- monoclinic HfO2 (P2_1/c), substitutional Co impurity at the Hf site (Co_Hf), overall spin moment 4 μB when the defect charge is -1, 3 μB when it is -2: HISS (remark: such values missed their lab check) emission width at 0 K (electron capture at charge -1) 0.57 eV